First-principles data

crystalline NbZrC$_{2}$ on top of a-ZrO$_{2}$ by r2SCAN with HSE06 band edges (remark: a learned potential made the glass; doubtful) -> hole barrier height 3.766 eV